First-principles data

Se [C2221], -3% uniaxial strain along [010] by LDA (remark: doubtful: it relaxed to a cell whose proportions differ from the given one's by over 8%) => hole mass (harmonic mean over directions) 0.573 m_e, energy relative to the unstrained cell 1.145 meV/atom, uniaxial stress, positive in tension -0.527 GPa; vs experiment: unstrained Se (trigonal, P3121): hole mass 1.4 m_e (density-of-states)
WCo3 [R-3m] by PBEsol => magnetic moment 0.15 μB per atom
HfTa2VS8 [P2/m] by rVV10 => formation energy -1.22 eV per atom
Ta₇Ni [I4/mmm] by PBEsol (remark: doubtful: two programs disagree under PBEsol) => refractive index at 589 nm 2.815, extinction coefficient at 589 nm 4.295